Task: estimate the r2SCAN+rVV10 result for KSeCN [P-1].
Answer: mass per unit volume 2.49 g cm⁻³, energy above the lowest-energy combination of other phases 172 meV atom⁻¹ and cohesive energy 4.43 eV/atom
Experiment gives KSeCN (P21/c) a density of 2.347 g/cm³.

Task: estimate the r2SCAN+rVV10 result for Th2GeN2Te2 [R-3m].
Answer: mass per unit volume 8.43 g cm⁻³, energy above the lowest-energy combination of other phases 98 meV atom⁻¹ and cohesive energy 5.91 eV/atom

Q: What does r²SCAN give for Cu2Zn2Ge [P-3m1]?
A: The mass per unit volume is 7.60 g cm⁻³, the cohesive energy is 2.90 eV/atom and the D(E<sub>F</sub>) is 0.239 per eV per atom.

Task: estimate the r2SCAN+rVV10 result for Pt<sub>2</sub>Zn<sub>2</sub>SnSb [P-4m2, tetragonal].
Answer: mass per unit volume 10.87 g cm⁻³, energy above the lowest-energy combination of other phases 51 meV atom⁻¹, cohesive energy 4.11 eV/atom and D(E<sub>F</sub>) 0.39 per eV per atom

Q: What does r2SCAN+rVV10 give for SrLaTl2As3 [P21/m]?
A: The mass per unit volume is 6.88 g cm⁻³, the energy above the lowest-energy combination of other phases is 53 meV atom⁻¹, the cohesive energy is 3.73 eV/atom and the D(E<sub>F</sub>) is 0.01 per eV per atom.

Q: What does r2SCAN+rVV10 give for Na<sub>2</sub>O<sub>2</sub> [Cmce, orthorhombic]?
A: The mass per unit volume is 2.58 g cm⁻³, the energy above the lowest-energy combination of other phases is 14 meV atom⁻¹ and the cohesive energy is 3.21 eV/atom.
In experiments on Na2O2 (hexagonal, P-62m), the density is 2.6 g/cm³.

Q: What does r²SCAN give for CaZn3Ga2 [P6/mmm]?
A: The mass per unit volume is 5.75 g cm⁻³, the energy above the lowest-energy combination of other phases is 129 meV atom⁻¹, the cohesive energy is 2.26 eV/atom and the D(E<sub>F</sub>) is 0.26 per eV per atom.

Task: estimate the r²SCAN result for alpha-OsP<sub>4</sub>.
Answer: mass per unit volume 6.72 g cm⁻³, energy above the lowest-energy combination of other phases 17 meV atom⁻¹ and cohesive energy 4.78 eV/atom
As measured, OsP4 (P21/c) has a density of 6.78 g/cm³ (r (CdP4 type), 298 K, X-ray density).

Task: estimate the r²SCAN result for SnTe<sub>2</sub> [P-3m1, trigonal].
Answer: mass per unit volume 6.02 g cm⁻³, cohesive energy 2.73 eV/atom and D(E<sub>F</sub>) 0.295 per eV per atom

Q: What does vdW-DF3-opt2 give for La<sub>2</sub>GeI<sub>2</sub> [R-3m, rhombohedral]?
A: The mass per unit volume is 5.47 g cm⁻³ and the energy above the lowest-energy combination of other phases is -8 meV atom⁻¹.

Task: estimate the r²SCAN result for NaBaNiSn [Cmcm, orthorhombic].
Answer: mass per unit volume 3.94 g cm⁻³, cohesive energy 3.04 eV/atom and D(E<sub>F</sub>) 0.494 per eV per atom

Task: estimate the r²SCAN result for AgGaSiSe<sub>4</sub> [I-4, tetragonal].
Answer: mass per unit volume 4.99 g cm⁻³ and energy above the lowest-energy combination of other phases 2 meV atom⁻¹
As measured, AgGaSiSe4 (orthorhombic) has a density of 5.003 g/cm³ (180 K, calculated from X-ray cell).

Task: estimate the GGA-PBE result for YCd<sub>2</sub> [I4/mmm, tetragonal].
Answer: mass per unit volume 7.05 g cm⁻³, energy above the lowest-energy combination of other phases 91 meV atom⁻¹, cohesive energy 2.15 eV/atom and D(E<sub>F</sub>) 0.71 per eV per atom

Q: What does r2SCAN+rVV10 give for ThAs<sub>2</sub> [I4/mmm, tetragonal]?
A: The mass per unit volume is 8.85 g cm⁻³, the energy above the lowest-energy combination of other phases is 27 meV atom⁻¹, the cohesive energy is 5.37 eV/atom and the D(E<sub>F</sub>) is 0.29 per eV per atom.

Q: What does r2SCAN+rVV10 give for PdZr<sub>2</sub>Se<sub>2</sub>S<sub>4</sub> [C2/m, monoclinic]?
A: The mass per unit volume is 4.88 g cm⁻³, the energy above the lowest-energy combination of other phases is 203 meV atom⁻¹, the cohesive energy is 4.89 eV/atom and the D(E<sub>F</sub>) is 0.37 per eV per atom.

Q: What does r²SCAN give for NaPtB [Pbam, orthorhombic]?
A: The mass per unit volume is 8.33 g cm⁻³, the energy above the lowest-energy combination of other phases is -2 meV atom⁻¹, the cohesive energy is 4.68 eV/atom and the D(E<sub>F</sub>) is 0.20 per eV per atom.

Q: What does r2SCAN+rVV10 give for Li2ScAgB4 [P-6m2]?
A: The mass per unit volume is 3.91 g cm⁻³, the energy above the lowest-energy combination of other phases is 60 meV atom⁻¹, the cohesive energy is 4.89 eV/atom and the D(E<sub>F</sub>) is 0.22 per eV per atom.

Task: estimate the r²SCAN result for Li<sub>6</sub>SrIn [R-3m, rhombohedral].
Answer: mass per unit volume 2.05 g cm⁻³, energy above the lowest-energy combination of other phases 49 meV atom⁻¹, cohesive energy 1.83 eV/atom and D(E<sub>F</sub>) 0.44 per eV per atom

Q: What does r²SCAN give for MgIr<sub>2</sub>Ga [Fm-3m, cubic]?
A: The mass per unit volume is 14.14 g cm⁻³, the energy above the lowest-energy combination of other phases is -22 meV atom⁻¹, the cohesive energy is 5.21 eV/atom and the D(E<sub>F</sub>) is 0.23 per eV per atom.

Task: estimate the r²SCAN result for Li2CuSn2 [I41/amd].
Answer: mass per unit volume 5.56 g cm⁻³, energy above the lowest-energy combination of other phases -49 meV atom⁻¹, cohesive energy 3.04 eV/atom and D(E<sub>F</sub>) 0.26 per eV per atom

Q: What does r²SCAN give for Sr3Al2O6 [I4/mmm]?
A: The mass per unit volume is 4.83 g cm⁻³, the energy above the lowest-energy combination of other phases is 42 meV atom⁻¹ and the cohesive energy is 5.86 eV/atom.

Task: estimate the r²SCAN result for LiCa<sub>2</sub>IrN<sub>2</sub> [Pmmm, orthorhombic].
Answer: mass per unit volume 5.19 g cm⁻³, energy above the lowest-energy combination of other phases 5 meV atom⁻¹, cohesive energy 4.50 eV/atom and D(E<sub>F</sub>) 0.12 per eV per atom

Task: estimate the r²SCAN result for Ni<sub>2</sub>Po<sub>2</sub>Cl [P3m1, trigonal].
Answer: mass per unit volume 7.99 g cm⁻³, energy above the lowest-energy combination of other phases 88 meV atom⁻¹, cohesive energy 3.27 eV/atom and D(E<sub>F</sub>) 0.70 per eV per atom

Task: estimate the r²SCAN result for Ac2Hf3O9 [C2/m].
Answer: mass per unit volume 9.00 g cm⁻³ and cohesive energy 7.45 eV/atom